Simulation summary

* Σ17(334) Mo GB with S_i at site 3: PET-MAD (a learned potential) segregation energy per defect -2.48 eV, boundary energy 0.427 J/m², excess volume 0.484 Å
* a-Ti0.50Si0.50/Si (contact sample 3, dopant: In_Si, plane 3, site 1, NN: 4 Si): HSE06 + spin-orbit coupling segregation energy from the bulk -1.47 eV, shift of the electron barrier 0.325 eV
* a (20-23) grain boundary in Ru with O in hole 1: r2SCAN meta-GGA segregation energy per defect -2.59 eV, boundary energy 0.391 J/m², excess volume 0.412 Å, specific resistance 0.7408 fΩ m²
* In-on-Si substitution with 1 Ni, 1 Ge and 3 Si neighbours at the a-Ni0.50(Si,Ge)0.50-on-Si0.5Ge0.5 contact (layer 3, site 3, sample 3): r2SCAN (VASP, relaxed, spin orbit: False) segregation energy from the bulk -0.913 eV, shift of the electron barrier 0.150 eV, volume added by the dopant 10.6 Å³
* a-Mo0.33Si0.67/Si (contact sample 4, dopant: In_Si, plane 5, site 1, NN: 4 Si): r2SCAN (VASP, relaxed, spin orbit: False) segregation energy from the bulk -0.0562 eV, shift of the electron barrier 0.505 eV, volume added by the dopant 6.03 Å³
* oxygen on a monolayer of Pt on Os on Rh(111) at +6% strain: BEEF-vdW (Quantum ESPRESSO, free layers: 2, layers: 4) O adsorption energy at 1/4 ML -0.88 eV, O adsorption energy from 1/4 to 1/2 ML -0.409 eV, O adsorption energy from 1/2 to 1 ML 0.512 eV, upright O vibration at 1/4 ML 402 cm⁻¹
* C hopping along Si⁰-Si³⁺-O at a Si(110)/SiO2 interface, model D (entry 28: Si-Si 2.34 Å, Si-O-Si 139°): PET-MAD (a learned potential) formation energy relative to the atom in crystalline Si 0.761 eV, energy change in the hop 3.82 eV
* W Σ5(310) GB + B_i (site 1, ×3 cell): r2SCAN meta-GGA segregation energy per defect -4.45 eV, excess volume 0.379 Å, specific resistance 1.106 fΩ m²